[r²SCAN] Ag2Ga2S3Te (C2), +3% biaxial strain in the (001) plane: energy relative to the unstrained cell = 8.965 meV/atom, mean in-plane stress, positive in tension = 2.059 GPa
[r²SCAN] Br₂Cs₂I₄Th (#12) (remark: doubtful): electron effective mass = 6.02 m_e
[r²SCAN] GeNbPd (#107): density = 9.536 g/cm³, mean distance to the nearest neighbour = 2.662 Å, lattice constant a = 2.989 Å, lattice constant c = 10.60 Å, mean distance from the Ge site to its 12 nearest neighbours = 2.793 Å
[r²SCAN] ZrGaSe (P4/nmm): lattice constant a = 3.684 Å, lattice constant c = 8.573 Å, density = 6.848 g/cm³, mean distance to the nearest neighbour = 2.711 Å
[HSE] Mo₂Ta (#227): Poisson's ratio (Hill average) = 0.380, longitudinal speed of sound in a polycrystal = 5.312 km/s, transverse speed of sound in a polycrystal = 2.336 km/s, elastic Debye temperature = 306.7 K
[HSE] IrSiSr (#129) (remark: without LO-TO splitting): highest zone-center phonon = 393 cm-1
[HSE] RuSn₃Sr (#107) (remark: doubtful: it includes the strain energy of another functional's geometry): formation energy = -0.37 eV/atom
[SevenNet-l3i5 (machine-learned potential)] AgCu₃Rh₂ (#123) (remark: doubtful: it relaxed to a cell whose proportions differ from the given one's by over 8%): formation energy = 0.07 eV/atom
[r²SCAN] Ba₂I₂MgO₂ (#139): volume = 26.7 Å³/atom
[HSE] InGa3P4 (Pm), at 3 GPa: volume = 20.9 Å³/atom
[GGA-PBEsol] MnO (#186), at the lattice parameters of CdO: lowest optical phonon at the zone centre (negative if imaginary) = 67.66 cm⁻¹
[SCAN+rVV10] Mo₃Se₇TaTe (#156), at p = 4.5 GPa: volume = 19.8 Å³/atom